RaSrNiWO₆ (F-43m), S at the O position, 1-in-24 replacement by BEEF-vdW (remark: not the ground state) → net μ_spin per cell 8 Bohr magnetons, largest local magnetic moment (spin contribution) 1.607 Bohr magnetons